Computed values

TaSSe in R3m, free-standing 2D crystal, 1 layer
functional: r²SCAN+rVV10
density of states within about 0.2 eV of the Fermi level: 0.785 states/eV per atom